Computed values

Formula; Space group; System; Functional; Longest N bond length in the first coordination shell [angstrom]; Volume strain εV [%]
CH8AsN3O4; P21/c; at 8 GPa; HSE06+D3; 1.014; -19.87